| Crystal | Space group | Case | Method | Remark | Substitutional energy [eV] |
|---|---|---|---|---|---|
| InAuSb2 | R3m | Sn_In center, substituted fraction x = 1/7 | LAK | doubtful: it includes the strain energy of another functional's geometry | -0.07 |
| SnPb3Te4 | R3m | Li_Sn center, substituted fraction x = 1/4 | DFT (PBEsol) | - | -0.50 |
| ordered AlSe0.5S0.5 | P-6m2 | C_Al center (next to 1 Al and 3 S), substituted fraction x = 1/16 | PET-OMat-S+D3(BJ) (machine-learned potential) | - | 5.09 |
| PtPdSi2 | P21/m | As substituting for Si (site 1 of 2), under -3% of biaxial strain in the (010) plane (on the ordered crystal's own axes), 1 in 16 | r2SCAN+D3(BJ)-ATM | - | 0.98 |
| ScAlO3 | R32 | Zn substituting for Al, 1 in 8 | LAK | doubtful: it includes the strain energy of another functional's geometry | 5.74 |
| zinc-blende gallium monoarsenide | F-43m | N_As center, substituted fraction x = 1/16 | DFT (PBEsol) | - | 0.76 |
| Ga3P2Sb | P3m1 | S_P center (site 4 of 4), substituted fraction x = 1/12 | DFT (PBE) | - | 0.22 |
| TiTaAlC | P-3m1 | Zn_Al center, substituted fraction x = 1/8 | r2SCAN+SOC | doubtful: it includes the strain energy of another functional's geometry | 0.71 |
| CSi3 | P3m1 | P_C center (site 1 of 2), substituted fraction x = 1/8 | MACE-MPA-0 (machine-learned potential) | - | -0.02 |
| 4H-SiC | P63mc | P substituting for C (site 2 of 2), under -1% of biaxial strain in the (0001) plane, 1 in 16 | r2SCAN meta-GGA | doubtful: it includes the strain energy of another functional's geometry | 3.51 |
| ordered YSc0.5In0.5N2 | P2/m | Zr_Y center (site 1 of 2), substituted fraction x = 1/8 | MACE-MPA-0 (machine-learned potential) | - | 0.08 |
| tetragonal rutile tin(IV) oxide | - | Ge_Sn center, substituted fraction x = 1/8 | WC | doubtful: it includes the strain energy of another functional's geometry | 0.44 |